Calculated properties

A P atom (bonded to 3 H, and to Zr of the surface) of intact adsorbed PH3 on bare monoclinic ZrO2(-111) (coverage 0.75 per nm²) was studied in PBEsol ΔSCF on r2SCAN+rVV10 geometries (remark: not checked against measurements), where its P 2p3/2 binding energy shift relative to P bonded to 3 H in gas-phase PH3 equals -0.59 eV. A P atom (bonded to 3 H, and to Ga of the surface) of intact adsorbed PH3 on clean (110) surface of In0.5Ga0.5As (adsorbate coverage of 0.69 per nm²) was studied in PBEsol ΔSCF on r2SCAN+rVV10 geometries (remark: not checked against measurements; the alloy is an ordered stand-in), where its P 2p3/2 binding energy shift relative to P bonded to 3 H in gas-phase PH3 equals -0.96 eV.